Computed values

Crystal  Method  Remark  Standard deviation over sites of the lowest single-hop barrier (charge 0, the O-O bond passes to another pair of O) [eV]
oxygen interstitial in low-density a-InGaZnO4 with a density of 5.24 g cm⁻³  DFT (r2SCAN)  a learned potential made the glass; not checked against measurements; it may sooner change its charge at most sites; a lower hop is often missed  0.26